DFT results

Ni(001) on top of TiO2(001) (brookite type) | r2SCAN+rVV10 with HSE06 band edges | electron Schottky barrier: 0.67 eV [experiment: Ni on TiO2 (rutile): Schottky barrier for electrons = 1.1 eV (film, 298 K, effective barrier, thermally grown oxide on Ti, current-voltage)]
Fm-3m LaSe(100) on a Fm-3m NiSi2(110) substrate | r2SCAN+rVV10 | W_sep: 1.77 J m-2 | shortest interfacial contact distance: 2.81 Å | ΔΦ (LaSe relative to NiSi2): -2.41 eV
Yb3Si5 on CdS(0001) | r2SCAN with HSE06 band edges (remark: this method failed a lab check: a barrier's change between two contacts on one III–V crystal; this method failed a lab check: a barrier's change between two nitrides or other such compounds on Si or Ge) | electron Schottky barrier: -0.36 eV | hole Schottky barrier: 2.52 eV
P6_3/mmc Ru(0001) on a C2/c Nb2O5(100) substrate | r2SCAN+rVV10 (remark: this method failed a lab check: work of separation) | W_sep: 1.89 J m-2
Pm-3m TmAu(110) on P21/c La2SiO5(100) | r2SCAN+rVV10 | shortest interfacial contact distance: 2.28 Å | interface dipole barrier: 2.18 eV
InAs/Al0.625Ga0.375Sb on GaSb(001) | HSE06 + SOC | conduction band lineup (Al0.625Ga0.375Sb measured from InAs): 1.390 eV | valence band lineup (InAs measured from Al0.625Ga0.375Sb): -0.351 eV | calculated band gap Eg of InAs: 0.263 eV | calculated band gap Eg of Al0.625Ga0.375Sb: 1.302 eV
Pm-3m TmIn3(110)/I-42d AgInTe2(110) stack | r2SCAN+rVV10 with HSE06 band edges (remark: this method failed a lab check: a barrier's change between two metals on one substrate; 4f levels left out) | electron Schottky barrier: 0.04 eV | hole Schottky barrier: 0.75 eV
Pt(111) on BaO(001) (rock salt structure) | r2SCAN+rVV10 (remark: this method failed a lab check: a work of adhesion's change between two substrates) | W_sep: 1.18 J m-2 | adhesion work (no more than twice the surface energy of the metal): 1.18 J m-2 | contact angle θ: 116 °
P2_1/c La2Si2O7(001) on a P6_3/mmc Ru(10-10) substrate | r2SCAN+rVV10 (remark: this method missed its lab check) | zero-frequency relative permittivity of the film's bulk crystal in the out-of-plane direction: 10.7 | bulk electronic dielectric constant of the film material normal to the interface: 3.27
β-Ga1.25Al0.75O3–β-Al1.25In0.25Ga0.5O3 heterointerface grown on β-Ga1.25Al0.75O3(010) | a dielectric-dependent hybrid + SOC (remark: this method failed a lab check: barrier for holes) | valence band lineup (β-Ga1.25Al0.75O3 measured from β-Al1.25In0.25Ga0.5O3): 0.159 eV
Al0.9375Ga0.0625As0.4375Sb0.5625–Ga0.0625In0.9375As heterointerface grown on InAs0.25P0.75(110) | HSE06 + SOC | conduction band lineup (Ga0.0625In0.9375As measured from Al0.9375Ga0.0625As0.4375Sb0.5625): -1.037 eV | valence band lineup (Al0.9375Ga0.0625As0.4375Sb0.5625 measured from Ga0.0625In0.9375As): -0.089 eV | calculated band gap Eg of Al0.9375Ga0.0625As0.4375Sb0.5625: 1.507 eV | calculated band gap Eg of Ga0.0625In0.9375As: 0.382 eV
monolayer SnSe2 on Tl(0001) | r2SCAN+rVV10 with HSE06 band edges (remark: this method failed a lab check: a barrier's change between two contacts, against spectra) | electron Schottky barrier: 0.048 eV | hole Schottky barrier: 1.387 eV